r²SCAN run on MgNi3N (Pm-3m) finished: shear modulus = 69 GPa, Young's modulus = 184 GPa
r²SCAN run on K3Sr2Ca2Bi3F20 (I4_1/amd) finished: shear modulus = 31 GPa, Young's modulus = 81 GPa
r2SCAN+rVV10 run on Ag2HgSnTe4 (P-42m) finished: shear modulus = 12 GPa, Young's modulus = 32 GPa
r²SCAN run on Na3LiF4 (Pm-3m) finished: shear modulus = 39 GPa, Young's modulus = 95 GPa
r2SCAN+rVV10 run on CsY30N30 (C2/m) finished: shear modulus = 114 GPa, Young's modulus = 274 GPa
r²SCAN run on BaW4N6 (Pmm2) finished: shear modulus = 81 GPa, Young's modulus = 216 GPa
r²SCAN run on CsTa2WTe2S4 (Amm2) finished: shear modulus = 20 GPa, Young's modulus = 49 GPa
r2SCAN+U run on CoTi2O2(PO4)2 (P21/c) finished: shear modulus = 57 GPa, Young's modulus = 145 GPa
r²SCAN run on Zn2Be3Te5 (P21) finished: shear modulus = 34 GPa, Young's modulus = 85 GPa
r2SCAN+rVV10 run on BaYB12 (P4/mmm) finished: shear modulus = 118 GPa, Young's modulus = 287 GPa
r²SCAN run on Li2Cu2Mg2PH4Cl9 (P1) finished: shear modulus = 6 GPa, Young's modulus = 15 GPa
r²SCAN run on PaV2Si2C (P4/mmm) finished: shear modulus = 134 GPa, Young's modulus = 327 GPa
r²SCAN run on Ta7Nb2Bi2 (I4/mmm) finished: shear modulus = 25 GPa, Young's modulus = 67 GPa
r²SCAN run on NaAlSiSe4 (I-4) finished: shear modulus = 13 GPa, Young's modulus = 33 GPa
r2SCAN+U run on Rb6Fe6SnSi17O48 (P1) finished: shear modulus = 22 GPa, Young's modulus = 57 GPa
r2SCAN+U run on Co35BO36 (Pm) finished: shear modulus = 37 GPa, Young's modulus = 102 GPa
r²SCAN run on FeGa5 (I4/mcm) finished: shear modulus = 43 GPa, Young's modulus = 110 GPa
r2SCAN+rVV10 run on K2VSbSe2S3 (Pnma) finished: shear modulus = 8 GPa, Young's modulus = 20 GPa
r²SCAN run on LaCeTiO5 (P2_1/m) finished: shear modulus = 52 GPa, Young's modulus = 137 GPa
r²SCAN run on Ba3Ga2WO9 (P-3m1) finished: shear modulus = 60 GPa, Young's modulus = 158 GPa
r²SCAN run on K2OsO4 (I4/mmm) finished: shear modulus = 44 GPa, Young's modulus = 114 GPa
r²SCAN run on In8W7Se15S7 (R3) finished: shear modulus = 14 GPa, Young's modulus = 36 GPa
r²SCAN run on BaNb2O3 (I4/mmm) finished: shear modulus = 70 GPa, Young's modulus = 184 GPa
r2SCAN+rVV10 run on CsZr12Si12Sb8Te4 (Fmmm) finished: shear modulus = 32 GPa, Young's modulus = 78 GPa